formula	space group	case	functional	softest optical mode frequency at q = 0 (negative if unstable) [1/cm]
rutile GeO<sub>2</sub>	P4<sub>2</sub>/mnm	-	r2SCAN meta-GGA	166.3
BaSnN3	Pm-3m	at 1.5 GPa	r2SCAN meta-GGA	129.5